First-principles data

| formula | symmetry | system | method | calculated bandgap energy [eV] | observed |
|---|---|---|---|---|---|
| PbSe (lead selenide) | - | sheet | HSE06+D3(BJ) | 2.56 | - |
| Sn2SiGe3 | Cm | +1.5% uniaxial strain along [010] | r2SCAN | 0.00 | - |
| antifluorite potassium selenide | - | - | PBE | 2.11 | - |
| 2H-tungsten diselenide | - | +3% shear strain between [1-100] and [0001] | PBEsol | 0.83 | unstrained WSe2 (layer-type, P63/mmc): band gap = 1.2 eV |
| RuCo2IrSi8 | R3m | - | PBE | 0.00 | - |
| tetragonal I₂Li₄Se₂Sr | P4/mmm, No. 123 | -1% uniaxial strain along [110] | HSEsol | 2.95 | - |
| hexagonal GaP (gallium phosphide) | P6₃/mmc, No. 194 | - | HSE03 | 0.00 | GaP (phase not stated): band gap = 2.24 eV (indirect, approximate) |
| orthorhombic GeIrPd₅Si₂ | Amm2, No. 38 | - | r2SCAN | 0.00 | - |
| fluorite-type silica | - | - | PBEsol | 1.92 | SiO2 (quartz, P3121): band gap = 9.0 eV (approximate) |
| trigonal Hg₃SeTe₅Zn₃ | P3m1, No. 156 | - | HSE06 | 0.53 | - |
| trigonal BeS₂Zn | P3m1, No. 156 | -3% biaxial strain in the (0001) plane | HSE06@PBE | 3.91 | - |
| orthorhombic As₃BiNi₄ | Pmm2, No. 25 | -1.5% uniaxial strain along [100], other dimensions held | PBEsol | 0.00 | - |